DFT results

compound; case; functional; result
the first transition state in the aqueous cleavage of the Y-O bond of Y(OH)2(H2O)-OSi(OH)3 (a cluster model of a silicate of Y) by H2O2 (keeping its O-O bond); "3 further explicit waters, etchant at 1 mol/L, a path on which the metal first binds the new group; at this point: Y-O forms"; ωB97M-V/SMD//B3LYP-D4; "WBI(Y–O_leaving) 0.55; intrinsic atomic orbital partial charge on the central yttrium atom 1.53 e; charge of the departing O atom in the intrinsic atomic orbital basis -1.01 e; Wiberg index for the partially formed Y-O bond 0.08"
first TS of the aqueous Y(OH)F(H₂O)-OY(OH)₂(H₂O) + HCl reaction (Y-O bond breaking, cluster model of Y₂O₃); "3 further explicit waters, etchant at 1 mol/L, its parts already together, a path on which the metal first binds the new group; at this point: Y-Cl forms"; ωB97M-V/SMD//B3LYP-D4; "WBI(Y–O_leaving) 0.49; intrinsic atomic orbital partial charge on the central yttrium atom 1.52 e; charge of the departing O atom in the intrinsic atomic orbital basis -0.84 e; Wiberg index for the partially formed Y-Cl bond 0.13"
the fourth transition state in the aqueous cleavage of the Y-O bond of Y(OH)2(H2O)-OSi(OH)3 (a cluster model of a silicate of Y) by H2O2 (keeping its O-O bond); "3 further explicit waters, etchant at 1 mol/L, a path on which the metal first binds the new group; at this point: Y-O breaks"; ωB97M-V/SMD//B3LYP-D4; "WBI(Y–O_leaving) 0.07; intrinsic atomic orbital partial charge on the central yttrium atom 1.47 e; charge of the departing O atom in the intrinsic atomic orbital basis -0.87 e"
second transition state for Y–O bond cleavage in the Y₂O₃ cluster model YF₂(H₂O)-OY(OH)₂(H₂O) by HF and H₃O⁺ in aqueous solution; "3 further explicit waters, etchant at 1 mol/L, its parts already together, a path on which the metal first binds the new group; at this point: Y-O breaks"; ωB97M-V/SMD//B3LYP-D4; "WBI(Y–O_leaving) 0.08; intrinsic atomic orbital partial charge on the central yttrium atom 1.59 e; charge of the departing O atom in the intrinsic atomic orbital basis -0.85 e"